DFT results

Formula & Symmetry & Case & Method & Remark & Result \\
\hline
CdGeN2 & I-42d & - & r2SCAN & - & volume 13.1 A^3/atom \\
BaMg3Sn2 & C2/m & electrons & r²SCAN + SOC & The undoped crystal's own electrons and holes change the coefficient by 10 μV/K or more up to 10²¹ per cm³ at 300 K, up to 10²¹ at 600 K and up to 10²¹ at 900 K, and the second set's often at heavier doping and lower temperature too. Those values, of which some even have their sign reversed, hang on the overlap, and on giving electrons and holes the same relaxation time. r2SCAN can close a real gap. HSE06 gives these bands no gap & thermoelectric power at 600 K and a carrier density of 1e+18 cm⁻³ 17 μV/K; thermoelectric power at 600 K and a carrier density of 1e+19 cm⁻³ 17 μV/K; thermoelectric power at 600 K and a carrier density of 1e+20 cm⁻³ 16 μV/K; thermoelectric power at 600 K and a carrier density of 1e+21 cm⁻³ -3 μV/K \\
Sr3InP3 & Pnma & 600 K & r²SCAN+rVV10 & - & intragrain lattice thermal conductivity along a for a grain size of 100 nm 0.63 W/(m·K); lattice thermal conductivity along the b axis within a single 100 nm grain 1.4 W/(m·K); intragrain lattice thermal conductivity along c for a grain size of 100 nm 0.80 W/(m·K) \\
Na2CdSn & P63/mmc & - & r²SCAN + SOC & The undoped crystal's own electrons and holes change the coefficient by 10 μV/K or more up to 10²⁰ per cm³ at 300 K, up to 10²⁰ at 600 K and up to 10²⁰ at 900 K, and the second set's often at heavier doping and lower temperature too. Those values, of which some even have their sign reversed, hang on the overlap, and on giving electrons and holes the same relaxation time. r2SCAN can close a real gap. HSE06 gives these bands no gap & Seebeck coefficient S (undoped, DOS scattering, 300 K) -40 μV/K; Seebeck coefficient S (undoped, DOS scattering, 600 K) -41 μV/K; Seebeck coefficient S (undoped, DOS scattering, 900 K) -32 μV/K \\
Rb2PtH4 & P42/mnm & electron transport & r²SCAN + SOC & - & thermoelectric power at room temperature and a carrier density of 1e+18 cm⁻³ -620 μV/K; thermoelectric power at room temperature and a carrier density of 1e+19 cm⁻³ -422 μV/K; thermoelectric power at room temperature and a carrier density of 1e+20 cm⁻³ -233 μV/K; thermoelectric power at room temperature and a carrier density of 1e+21 cm⁻³ -80 μV/K \\
CuPt-ordered In2AsP & R3m & - & r²SCAN+rVV10 & - & In root mean square displacement (1D RMSD) at 298 K 0.108 Å; As root mean square displacement (1D RMSD) at 298 K 0.102 Å; P root mean square displacement (1D RMSD) at 298 K 0.098 Å \\
LiGdP4O12 (lithium gadolinium tetraphosphate) & C2/c & - & r²SCAN and HSE06 & - & ε_inf 2.56; ionic permittivity 3.66; index of refraction (n) 1.60; birefringence magnitude 0.016; optical reflectivity at photon energies below Eg 0.053; optical polarizability 18.3 Å³ per formula unit \\
PtSnSe4 & C2/m & - & r²SCAN+rVV10 & - & Pt root mean square displacement (1D RMSD) at 298 K 0.074 Å; Sn root mean square displacement (1D RMSD) at 298 K 0.095 Å; Se root mean square displacement (1D RMSD) at 298 K 0.090 Å \\